First-principles data

Task: estimate the Stillinger-Weber (force field) result for Hg$_4$SeTe$_4$Zn (space group R3m).
Answer: C$_{44}$ 13.77 GPa, Poisson's ratio (Hill) 0.344, longitudinal wave speed c$_L$ in a polycrystal 2.969 km/s, transverse sound velocity v$_t$ of the polycrystalline aggregate 1.447 km/s and Debye characteristic temperature from elastic data 153.4 K